Calculated properties

a-InGaZnO (In:Ga:Zn = 2:3:1), Ga atom (bonded to 4 O at 1.83 to 1.88 Å) (the 2nd highest in coupling of 5 such), pristine, quenched model 3 by r2SCAN meta-GGA (remark: such values missed their lab check; a learned potential made the glass) -> ⁷¹Ga quadrupolar coupling constant C_Q 14.4 MHz, quadrupole asymmetry parameter η 0.15
a-InGaZnO (In:Ga:Zn = 1:4:1), Ga atom (bonded to 4 O; 2.46 Å from the defect) at interstitial H (charge +1; as a hydroxyl; nearest metals Zn at 2.4 Å, Ga at 2.5 Å, Ga at 2.5 Å, In at 2.7 Å and In at 2.8 Å) by r2SCAN meta-GGA (remark: such values missed their lab check; a learned potential made the glass) -> ⁷¹Ga quadrupolar coupling constant C_Q 26.4 MHz, quadrupole asymmetry parameter η 0.73
amorphous In-Ga oxide (In:Ga = 1:1), Ga atom (bonded to 4 O at 1.82 to 1.88 Å), defect-free, quenched sample 5 by HSE06 on r2SCAN geometries (remark: such values missed their lab check; a learned potential made the glass) -> ⁷¹Ga quadrupolar coupling constant C_Q 35.0 MHz
amorphous gallium zinc oxide with an atomic Ga:Zn ratio of 1:1, Ga atom (with a share of the trapped electrons; neighbours O at 1.87, 1.92 and 1.94 Å; nearest metal Ga at 2.46 Å; 4.96 Å from the defect) at interstitial H (charge -1; as a hydroxyl; nearest metals Zn at 2.4 Å, Zn at 2.5 Å, Ga at 2.6 Å, Ga at 2.8 Å and Zn at 3.0 Å) by r2SCAN meta-GGA (remark: such values missed their lab check; a learned potential made the glass; metals trap two of the electrons; includes a lasting rearrangement of the glass; the sign means little, as η is near 1) -> ⁷¹Ga quadrupolar coupling constant C_Q 27.1 MHz, quadrupole asymmetry parameter η 0.89
amorphous indium gallium oxide with an atomic In:Ga ratio of 1:5, Ga atom (neighbours O at 1.79, 1.85 and 2.00 Å; H at 1.52 Å; nearest metal Ga at 3.18 Å; 1.52 Å from the defect) at an O vacancy holding one H (charge -1; as H on metal; the missing O was bonded to 1 In and 2 Ga; nearest metals Ga at 1.8 Å, In at 2.1 Å, Ga at 2.1 Å, Ga at 3.4 Å and Ga at 3.6 Å) by HSE06 on r2SCAN geometries (remark: such values missed their lab check; a learned potential made the glass; metals trap two of the electrons, and in HSE06 such forms are almost never as stable as charge +1) -> ⁷¹Ga quadrupolar coupling constant C_Q 38.9 MHz, quadrupole asymmetry parameter η 0.86
amorphous Ga2O3, Ga atom (bonded to 4 O; 3.93 Å from the defect) at an O vacancy holding one H (charge +1; as H on metal; the missing O was bonded to 3 Ga; nearest metals Ga at 1.6 Å, Ga at 2.8 Å, Ga at 3.0 Å, Ga at 3.1 Å and Ga at 3.3 Å) by r2SCAN meta-GGA (remark: such values missed their lab check; a learned potential made the glass) -> ⁷¹Ga quadrupolar coupling constant C_Q 15.4 MHz, quadrupole asymmetry parameter η 0.75
a-InGaZnO (In:Ga:Zn = 1:2:1), Ga atom (bonded to 4 O; to 5 O without the defect; 2.30 Å from the defect) at an O vacancy (charge +2; the missing O was bonded to 2 Ga and 1 Zn; nearest metals Zn at 2.1 Å, Ga at 2.3 Å, Ga at 2.9 Å, Ga at 3.0 Å and Zn at 3.7 Å) by HSE06 on r2SCAN geometries (remark: such values missed their lab check; a learned potential made the glass) -> ⁷¹Ga quadrupolar coupling constant C_Q 20.3 MHz
amorphous In-Ga-Zn oxide (In:Ga:Zn = 1:1:4), Ga atom (bonded to 4 O; 3.65 Å from the defect) at an O vacancy holding one H (charge -1; as H on metal; the missing O was bonded to 1 In and 3 Zn; nearest metals Zn at 1.7 Å, Zn at 1.9 Å, Zn at 2.0 Å, In at 2.4 Å and Zn at 3.6 Å) by LAK on r2SCAN geometries (remark: such values missed their lab check; a learned potential made the glass; it may ionize in a larger cell; metals trap two of the electrons, and in HSE06 such forms are almost never as stable as charge +1; includes a lasting rearrangement of the glass) -> ⁷¹Ga quadrupolar coupling constant C_Q 9.2 MHz
amorphous indium gallium oxide with an atomic In:Ga ratio of 1:2, Ga atom (bonded to 4 O; 2.54 Å from the defect) at an O vacancy (charge 0; the missing O was bonded to 1 In and 2 Ga; nearest metals Ga at 1.5 Å, In at 1.5 Å, Ga at 2.5 Å, Ga at 3.3 Å and In at 3.4 Å) by LAK on r2SCAN geometries (remark: such values missed their lab check; a learned potential made the glass) -> ⁷¹Ga quadrupolar coupling constant C_Q 31.4 MHz
amorphous In-Ga-Zn oxide (In:Ga:Zn = 2:1:1), Ga atom (bonded to 5 O; 3.51 Å from the defect) at interstitial H (charge -1; as H on metal; nearest metals In at 1.8 Å, In at 1.9 Å, Zn at 2.7 Å, Zn at 3.0 Å and In at 3.2 Å) by LAK on r2SCAN geometries (remark: such values missed their lab check; a learned potential made the glass; usually not the lowest form at this charge) -> ⁷¹Ga quadrupolar coupling constant C_Q -11.0 MHz
a-InGaZnO (In:Ga:Zn = 3:2:1), Ga atom (bonded to 4 O; 2.29 Å from the defect) at interstitial H (charge -1; as H on metal; nearest metals In at 1.8 Å, Ga at 1.9 Å, Ga at 2.3 Å, In at 2.6 Å and Ga at 3.7 Å) by LAK on r2SCAN geometries (remark: such values missed their lab check; a learned potential made the glass; usually not the lowest form at this charge; includes a lasting rearrangement of the glass) -> ⁷¹Ga quadrupolar coupling constant C_Q 18.7 MHz
a-InGaZnO (In:Ga:Zn = 1:3:6), Ga atom (bonded to 4 O; 2.96 Å from the defect) at an O vacancy (charge +2; the missing O was bonded to 1 Ga and 2 Zn; nearest metals Zn at 2.3 Å, Zn at 2.4 Å, Zn at 2.9 Å, Ga at 3.0 Å and Ga at 3.1 Å) by LAK on r2SCAN geometries (remark: such values missed their lab check; a learned potential made the glass; includes a lasting rearrangement of the glass) -> ⁷¹Ga quadrupolar coupling constant C_Q 8.7 MHz
amorphous gallium zinc oxide with an atomic Ga:Zn ratio of 5:1, Ga atom (bonded to 4 O; 3.18 Å from the defect) at interstitial H (charge +1; as a hydroxyl; nearest metals Ga at 2.4 Å, Zn at 2.5 Å, Ga at 3.0 Å, Ga at 3.1 Å and Ga at 3.2 Å) by HSE06 on r2SCAN geometries (remark: such values missed their lab check; a learned potential made the glass) -> ⁷¹Ga quadrupolar coupling constant C_Q 22.6 MHz
amorphous In-Ga-Zn oxide (In:Ga:Zn = 1:3:2), Ga atom (bonded to 5 O; 3.58 Å from the defect) at an O vacancy holding one H (charge -1; as H on metal; the missing O was bonded to 2 Ga and 2 Zn; nearest metals Ga at 1.8 Å, Zn at 2.2 Å, Ga at 2.4 Å, Zn at 3.3 Å and Ga at 3.6 Å) by LAK on r2SCAN geometries (remark: such values missed their lab check; a learned potential made the glass; metals trap two of the electrons, and in HSE06 such forms are almost never as stable as charge +1) -> ⁷¹Ga quadrupolar coupling constant C_Q -13.6 MHz
amorphous Ga-Zn oxide (Ga:Zn = 2:1), Ga atom (with a share of the trapped electrons; neighbours O at 1.90, 1.92 and 1.97 Å; nearest metal Ga at 2.52 Å; 4.04 Å from the defect) at interstitial H (charge -1; as a hydroxyl; nearest metals Zn at 2.3 Å, Ga at 2.5 Å, Ga at 3.1 Å, Zn at 3.4 Å and Ga at 3.4 Å) by r2SCAN meta-GGA (remark: such values missed their lab check; a learned potential made the glass; metals trap two of the electrons; the sign means little, as η is near 1) -> ⁷¹Ga quadrupolar coupling constant C_Q 31.6 MHz, quadrupole asymmetry parameter η 0.91
a-InGaZnO (In:Ga:Zn = 3:1:1), Ga atom (bonded to 4 O; 3.89 Å from the defect) at an O vacancy (charge +2; the missing O was bonded to 2 In and 1 Ga; nearest metals Ga at 2.1 Å, In at 2.2 Å, In at 2.3 Å, In at 3.1 Å and Zn at 3.4 Å) by HSE06 on r2SCAN geometries (remark: such values missed their lab check; a learned potential made the glass) -> ⁷¹Ga quadrupolar coupling constant C_Q -17.0 MHz
a-InGaZnO (In:Ga:Zn = 2:1:3), Ga atom (bonded to 4 O; 3.51 Å from the defect) at an O vacancy (charge +2; the missing O was bonded to 2 In and 2 Zn; nearest metals In at 2.3 Å, In at 2.6 Å, Zn at 2.7 Å, Zn at 3.0 Å and Zn at 3.1 Å) by LAK on r2SCAN geometries (remark: such values missed their lab check; a learned potential made the glass) -> ⁷¹Ga quadrupolar coupling constant C_Q -7.0 MHz
a-InGaZnO4 (cooling rate 3 K/ps), Ga atom (bonded to 4 O at 1.80 to 1.92 Å), pristine, quenched model 6 by HSE06 on r2SCAN geometries (remark: such values missed their lab check; a learned potential made the glass) -> ⁷¹Ga quadrupolar coupling constant C_Q -24.1 MHz
amorphous gallium zinc oxide with an atomic Ga:Zn ratio of 1:5, Ga atom (bonded to 4 O; 3.62 Å from the defect) at an O vacancy (charge +2; the missing O was bonded to 2 Ga and 1 Zn; nearest metals Ga at 1.9 Å, Zn at 2.2 Å, Zn at 3.3 Å, Zn at 3.5 Å and Zn at 3.5 Å) by r2SCAN meta-GGA (remark: such values missed their lab check; a learned potential made the glass; includes a lasting rearrangement of the glass) -> ⁷¹Ga quadrupolar coupling constant C_Q 18.5 MHz, quadrupole asymmetry parameter η 0.45
amorphous indium gallium oxide with an atomic In:Ga ratio of 2:1, Ga atom (bonded to 4 O; 3.66 Å from the defect) at an O vacancy (charge 0; the missing O was bonded to 1 In and 2 Ga; nearest metals Ga at 1.7 Å, Ga at 2.0 Å, In at 2.4 Å, In at 2.9 Å and Ga at 3.7 Å) by HSE06 on r2SCAN geometries (remark: such values missed their lab check; a learned potential made the glass; it may ionize in a larger cell) -> ⁷¹Ga quadrupolar coupling constant C_Q -16.0 MHz
a-InGaZnO (In:Ga:Zn = 5:1:3), Ga atom (with a share of the trapped electrons; neighbours O at 1.87, 1.88 and 1.93 Å; nearest metal Zn at 2.46 Å; 1.42 Å from the defect) at an O vacancy (charge 0; the missing O was bonded to 1 In, 1 Ga and 1 Zn; nearest metals Ga at 1.4 Å, Zn at 1.6 Å, In at 2.1 Å, Zn at 3.3 Å and Zn at 3.4 Å) by r2SCAN meta-GGA (remark: such values missed their lab check; a learned potential made the glass) -> ⁷¹Ga quadrupolar coupling constant C_Q 15.9 MHz, quadrupole asymmetry parameter η 0.69
amorphous indium gallium oxide with an atomic In:Ga ratio of 3:1, Ga atom (bonded to 4 O; 3.91 Å from the defect) at an O vacancy holding one H (charge +1; as H on metal; the missing O was bonded to 3 In; nearest metals In at 2.2 Å, In at 2.5 Å, In at 2.6 Å, In at 2.8 Å and Ga at 3.0 Å) by LAK on r2SCAN geometries (remark: such values missed their lab check; a learned potential made the glass) -> ⁷¹Ga quadrupolar coupling constant C_Q 12.1 MHz